C₄H₂ClN₃O₂ in #33 | r2SCAN+rVV10 | Vzz at the Cl nucleus: 34.7 ×10²¹ V/m² | η of the EFG at Cl: 0.25 | Cl quadrupolar coupling constant CQ (absolute value): 68.5 MHz | maximum chlorine nuclear quadrupole resonance (NQR) frequency: 34.6 MHz
PaInGe₂O₈ in #119 | r2SCAN | Vzz at the In nucleus: 7.69 ×10²¹ V/m² | η of the EFG at In: 0.00 | In quadrupolar coupling constant CQ (absolute value): 144 MHz | maximum indium nuclear quadrupole resonance (NQR) frequency: 23.9 MHz | Vzz at the Pa nucleus: 11.9 ×10²¹ V/m² | η of the EFG at Pa: 0.00
ordered W₀.₅Mo₀.₅Rh₂ in #12 | r2SCAN | Vzz at the W nucleus: -3.45 ×10²¹ V/m² | η of the EFG at W: 0.92 | Vzz at the Mo nucleus: -1.71 ×10²¹ V/m² | η of the EFG at Mo: 0.48 | Mo quadrupolar coupling constant CQ (absolute value): 0.907 MHz | maximum molybdenum nuclear quadrupole resonance (NQR) frequency: 0.261 MHz
C8H2O3Cl2 in C2/c | r2SCAN+rVV10 | Vzz at the H nucleus: 2.74 ×10²¹ V/m² | η of the EFG at H: 0.06 | H quadrupolar coupling constant CQ (absolute value): 0.189 MHz | maximum hydrogen nuclear quadrupole resonance (NQR) frequency: 0.145 MHz | Vzz at the Cl nucleus: 36.9 ×10²¹ V/m² | η of the EFG at Cl: 0.25
Mn₃CrSc₂ in #194 | r2SCAN | Vzz at the Sc nucleus: -1.08 ×10²¹ V/m² | η of the EFG at Sc: 0.00 | Sc quadrupolar coupling constant CQ (absolute value): 5.74 MHz | maximum scandium nuclear quadrupole resonance (NQR) frequency: 1.23 MHz | Vzz at the Cr nucleus: -3.21 ×10²¹ V/m² | η of the EFG at Cr: 0.58
CsY(SeO4)2 in P-3 | r2SCAN | Vzz at the Cs nucleus: 6.08 ×10²¹ V/m² | η of the EFG at Cs: 0.00 | Cs quadrupolar coupling constant CQ (absolute value): 0.505 MHz | maximum cesium nuclear quadrupole resonance (NQR) frequency: 0.108 MHz | Vzz at the Y nucleus: -2.39 ×10²¹ V/m² | η of the EFG at Y: 0.00
CuSCN in P63mc | r2SCAN | Vzz at the N nucleus: -3.56 ×10²¹ V/m² | η of the EFG at N: 0.00 | N quadrupolar coupling constant CQ (absolute value): 1.76 MHz | maximum nitrogen nuclear quadrupole resonance (NQR) frequency: 1.32 MHz | Vzz at the S nucleus: 21.4 ×10²¹ V/m² | η of the EFG at S: 0.00
GaZn₂Mg₃ in #123 | r2SCAN | Vzz at the Zn nucleus: 0.59 ×10²¹ V/m² | η of the EFG at Zn: 0.00 | Zn quadrupolar coupling constant CQ (absolute value): 1.74 MHz | maximum zinc nuclear quadrupole resonance (NQR) frequency: 0.521 MHz | Vzz at the Ga nucleus: -1.49 ×10²¹ V/m² | η of the EFG at Ga: 0.00
clinopyroxene CrLiGe₂O₆ in #14 | r2SCAN+U | Vzz at the Li nucleus: 0.06 ×10²¹ V/m² | η of the EFG at Li: 0.90 | Li quadrupolar coupling constant CQ (absolute value): 0.058 MHz | maximum lithium nuclear quadrupole resonance (NQR) frequency: 0.032 MHz | Vzz at the Cr nucleus: 1.48 ×10²¹ V/m² | η of the EFG at Cr: 0.50
RuEuTeO₆ in #163 | r2SCAN | Vzz at the Ru nucleus: -12.7 ×10²¹ V/m² | η of the EFG at Ru: 0.59 | Ru quadrupolar coupling constant CQ (absolute value): 142 MHz | maximum ruthenium nuclear quadrupole resonance (NQR) frequency: 40.1 MHz | Vzz at the Te nucleus: 5.86 ×10²¹ V/m² | η of the EFG at Te: 0.34
La3Cu9In2 in Immm | r2SCAN | Vzz at the In nucleus: 7.08 ×10²¹ V/m² | η of the EFG at In: 0.58 | In quadrupolar coupling constant CQ (absolute value): 132 MHz | maximum indium nuclear quadrupole resonance (NQR) frequency: 21.4 MHz
Ga₂ZnRh₄Sc in #123 | r2SCAN | Vzz at the Zn nucleus: 0.16 ×10²¹ V/m² | η of the EFG at Zn: 0.00 | Zn quadrupolar coupling constant CQ (absolute value): 0.480 MHz | maximum zinc nuclear quadrupole resonance (NQR) frequency: 0.144 MHz
C₁₃H₁₃NO₃ in #2 | r2SCAN+rVV10 | Vzz at the N nucleus: -5.58 ×10²¹ V/m² | η of the EFG at N: 0.06 | N quadrupolar coupling constant CQ (absolute value): 2.76 MHz | maximum nitrogen nuclear quadrupole resonance (NQR) frequency: 2.11 MHz
(NH₄)₂Cd₃(SO₄)₃(OH)₂·2H₂O in #36 | r2SCAN+rVV10 | Vzz at the N nucleus: -0.31 ×10²¹ V/m² | η of the EFG at N: 0.91 | N quadrupolar coupling constant CQ (absolute value): 0.154 MHz | maximum nitrogen nuclear quadrupole resonance (NQR) frequency: 0.150 MHz
Y₂S₃O₁₂ in #60 | r2SCAN | Vzz at the Y nucleus: 2.28 ×10²¹ V/m² | η of the EFG at Y: 0.35
C₁₅H₂₆Br₂N₂Zn in #1 | r2SCAN+rVV10 | Vzz at the Zn nucleus: -3.45 ×10²¹ V/m² | η of the EFG at Zn: 0.75 | Zn quadrupolar coupling constant CQ (absolute value): 10.2 MHz | maximum zinc nuclear quadrupole resonance (NQR) frequency: 2.81 MHz